Simulation summary

According to r²SCAN + SOC, barium indium oxide [Ima2, orthorhombic] has a thermopower S (undoped, T = 900 K) of -372 μV K⁻¹.

According to r²SCAN + SOC, In2TeSe2 [C2/m, monoclinic] (remark: The undoped crystal's own electrons and holes change the coefficient by 10 μV/K or more up to 10¹⁸ per cm³ at 600 K and up to 10¹⁹ at 900 K, and the second set's often at heavier doping and lower temperature too. Those values, of which some even have their sign reversed, hang on the gap, and on giving electrons and holes the same relaxation time. r2SCAN usually makes a gap too narrow. HSE06 gives these bands a gap of 0.91 eV) has a thermopower S (undoped, T = 600 K) of -231 μV K⁻¹ and a thermopower S (undoped, T = 900 K) of -171 μV K⁻¹.

According to r²SCAN + SOC, YbZnSn [P63mc, hexagonal] (remark: The undoped crystal's own electrons and holes change the coefficient by 10 μV/K or more up to 10²¹ per cm³ at 300 K, up to 10²¹ at 600 K and up to 10²¹ at 900 K, and the second set's often at heavier doping and lower temperature too. Those values, of which some even have their sign reversed, hang on the overlap, and on giving electrons and holes the same relaxation time. r2SCAN can close a real gap) has a thermopower S (undoped, T = 300 K) of -58 μV K⁻¹, a thermopower S (undoped, T = 600 K) of -68 μV K⁻¹ and a thermopower S (undoped, T = 900 K) of -67 μV K⁻¹.

At the r²SCAN + SOC level, YCuPb [P63mc] (remark: The undoped crystal's own electrons and holes change the coefficient by 10 μV/K or more up to 10²⁰ per cm³ at 300 K, up to 10²⁰ at 600 K and up to 10²¹ at 900 K, and the second set's often at heavier doping and lower temperature too. Those values, of which some even have their sign reversed, hang on the overlap, and on giving electrons and holes the same relaxation time. r2SCAN can close a real gap. HSE06 gives these bands no gap) shows a Seebeck coefficient Sa of the undoped material at 300 K of -16 μV K⁻¹, a Seebeck coefficient Sa of the undoped material at 600 K of -28 μV K⁻¹, a Seebeck coefficient Sa of the undoped material at 900 K of -34 μV K⁻¹, a Seebeck coefficient Sc of the undoped material at 300 K of -22 μV K⁻¹, a Seebeck coefficient Sc of the undoped material at 600 K of -37 μV K⁻¹ and a Seebeck coefficient Sc of the undoped material at 900 K of -41 μV K⁻¹.

At the HSE06 + SOC level, MgPTe3 [C2/m, monoclinic] shows a thermopower S (undoped, T = 900 K) of -275 μV K⁻¹.

According to HSE06 + SOC, CuBe2GaTe4 [I-42m, tetragonal] has a thermopower S (undoped, T = 900 K) of -19 μV K⁻¹.

At the HSE06 + SOC level, Pt2TeSe3 [C2/m] shows an intrinsic Seebeck coefficient along the direction of highest electrical conductivity at 300 K of -432 μV K⁻¹, an intrinsic Seebeck coefficient along the direction of highest electrical conductivity at 600 K of -222 μV K⁻¹, an intrinsic Seebeck coefficient along the direction of highest electrical conductivity at 900 K of -154 μV K⁻¹, a Seebeck coefficient S of the undoped material at 300 K along the axis of second-highest conductivity of -187 μV K⁻¹, a Seebeck coefficient S of the undoped material at 600 K along the axis of second-highest conductivity of -127 μV K⁻¹ and a Seebeck coefficient S of the undoped material at 900 K along the axis of second-highest conductivity of -120 μV K⁻¹.

According to r²SCAN + SOC, Ba3Si2As4 [C2/c, monoclinic] (remark: The undoped crystal's own electrons and holes change the coefficient by 10 μV/K or more up to 10¹⁹ per cm³ at 900 K, and the second set's often at heavier doping and lower temperature too. Those values hang on the gap, and on giving electrons and holes the same relaxation time. r2SCAN usually makes a gap too narrow. HSE06 gives these bands a gap of 1.32 eV) has an intrinsic Seebeck coefficient along the direction of highest electrical conductivity at 600 K of -764 μV K⁻¹, an intrinsic Seebeck coefficient along the direction of highest electrical conductivity at 900 K of -554 μV K⁻¹, a Seebeck coefficient S of the undoped material at 600 K along the axis of second-highest conductivity of -633 μV K⁻¹, a Seebeck coefficient S of the undoped material at 900 K along the axis of second-highest conductivity of -490 μV K⁻¹, a Seebeck coefficient S of the undoped material at 600 K along the principal axis of lowest conductivity of 38 μV K⁻¹ and a Seebeck coefficient S of the undoped material at 900 K along the principal axis of lowest conductivity of -109 μV K⁻¹.